Simulation summary

Within GGA-PBE, antimony on the selenium site (SbSe) in hexagonal Se1 Te1 W1 (space group #187) (1 in every 8 substituted) (remark: doubtful: it includes the strain energy of another functional's geometry) is found to have an energy of substitution of 1.94 eV.

Cobalt on the iron site (CoFe) in C15 HfFe₂ (1 in every 16 substituted) was studied in MACE-MPA-0 (machine-learned potential), where its energy of substitution equals -0.05 eV.

Ge substituting for Al (site 2 of 4) in GaAl2P3 (space group P1) (1 in 8) was studied in MACE-MPA-0 (machine-learned potential), where its energy of substitution equals 1.54 eV.

Aluminum on the tin site (AlSn) (site 2 of 2) in monoclinic ordered Sn₀.₂Si₀.₃Ge₀.₅ (space group #8) (1 in every 6 substituted) was studied in r2SCAN meta-GGA (remark: doubtful: it includes the strain energy of another functional's geometry), where its energy of substitution equals -0.25 eV.

Bismuth on the tellurium site (BiTe) (next to 3 Sb) in rhombohedral Ge1 Sb2 Te4 (space group #160) (1 in every 16 substituted) was studied in vdW-DF-cx (remark: doubtful: it includes the strain energy of another functional's geometry), where its energy of substitution equals 0.15 eV.

Si substituting for Ga (4-fold site) in RbGa3 (space group F222) (1 in 18) was studied in GGA-PBE, where its energy of substitution equals 0.71 eV.

Arsenic on the tellurium site (AsTe) (site 2 of 3) in rhombohedral ordered BiSbSe₁.₅Te₁.₅ (space group #160) (1 in every 12 substituted) was studied in r2SCAN meta-GGA (remark: doubtful: it includes the strain energy of another functional's geometry), where its energy of substitution equals 0.96 eV.

Nitrogen on the carbon site (NC) (next to 3 Hf and 3 Ti) in trigonal C3 Hf2 Ti1 (space group #164) (1 in every 12 substituted) was studied in PW91 (remark: doubtful: it includes the strain energy of another functional's geometry), where its energy of substitution equals -2.03 eV.

Within SevenNet-0 (machine-learned potential), fluorine on the oxygen site (FO) (site 1 of 4) in orthorhombic Cd1 O6 Sn5 (space group #25) (1 in every 12 substituted) (remark: doubtful: it includes the strain energy of another functional's geometry) is found to have an energy of substitution of -0.77 eV.

Within GGA-PBE, Sb substituting for Si in Ge3Si (space group R3m) (1 in 7) (remark: doubtful: it includes the strain energy of another functional's geometry) is found to have an energy of substitution of 0.68 eV.

Within vdW-DF2, aluminum on the carbon site (AlC) (site 2 of 2) in monoclinic C3 O8 Sn1 (space group #5) (1 in every 6 substituted) (remark: doubtful: it includes the strain energy of another functional's geometry) is found to have an energy of substitution of -6.31 eV.

Within optB88-vdW, tin on the silicon site (SnSi) in cubic As1 Ni1 Si1 (space group #216) (1 in every 8 substituted) (remark: doubtful: it includes the strain energy of another functional's geometry) is found to have an energy of substitution of 0.31 eV.

Within LAK, germanium on the phosphorus site (GeP) in rhombohedral ordered AlP₀.₂As₀.₈ (space group #160) (1 in every 4 substituted) (remark: doubtful: it includes the strain energy of another functional's geometry) is found to have an energy of substitution of 2.63 eV.

Molybdenum on the niobium site (MoNb) in monoclinic Bi1 Nb1 O4 (space group #13) (1 in every 4 substituted) was studied in GGA-PBEsol (remark: doubtful: it includes the strain energy of another functional's geometry), where its energy of substitution equals 3.09 eV.

As substituting for N (site 4 of 4) in In3Al2GaN6 (space group Cm) (1 in 24) was studied in GGA-PBEsol, where its energy of substitution equals 3.28 eV.

Within GGA-PBEsol, bromine on the chlorine site (BrCl) in gamma-CuCl (1 in every 16 substituted) (remark: doubtful: it includes the strain energy of another functional's geometry) is found to have an energy of substitution of 0.24 eV.